Simulation summary

When Y substituting for La (next to 4 Fe and 10 Sn) in La3Fe2Sn7 (P2/m) (1 in 6) is calculated with WC, the average DOS within approximately ±0.4 eV of the Fermi level is 0.708 states/eV per atom and the electron spin polarization in an energy window around EF is -24.54 %.